Calculated properties

According to DFT-PBEsol, the (0001) face of Ti3AgS3 (titanium silver sulfide) (space group P63/mmc, #194) (8.9 Å slab) (remark: doubtful: it includes the strain energy of another functional's geometry) has a surface energy of 0.9 J/m².